Compound & Space group & Case & Method & Result \\
\hline
tetragonal SiS2 & I-42d & [001] axis strained uniaxially by -4.5% & EV93 & calculated E_g (direct) 3.755 eV \\
NbIr3 & Pm-3m & +1.5% biaxial strain in the (001) plane & SevenNet-l3i5 (machine-learned potential) & softest optical mode frequency at q = 0 (negative if unstable) 83.55 cm-1 \\
Cs2Ge2BrCl5 & Cm & - & r²SCAN & formation energy per atom -1.4 eV per atom \\
Ca2TeI2 & R-3m & - & optB88-vdW & formation energy per atom -1.9 eV per atom \\